{"compound": "C4O2Se4", "space_group": "P21/c", "system": "at 1.5 GPa", "method": "HSE06+D3", "longest distance from O to its first shell of neighbours [Å]": 1.203, "change in volume [%]": -12.22}
{"compound": "C18H16O4S2", "space_group": "P2_1/c", "system": "at 2 GPa", "method": "HSE06+D3", "longest distance from O to its first shell of neighbours [Å]": 1.416, "change in volume [%]": -11.53}
{"compound": "Ca3Cu2O5", "space_group": "Immm", "system": "+0.5% biaxial strain in the (010) plane", "method": "r2SCAN meta-GGA", "longest distance from O to its first shell of neighbours [Å]": 1.951, "strain normal to the (010) plane [%]": -0.292}
{"compound": "C7H3ClN2O2", "space_group": "P-1", "system": "+1.6% uniaxial strain along [010]", "method": "HSE06+D3", "longest distance from O to its first shell of neighbours [Å]": 1.221}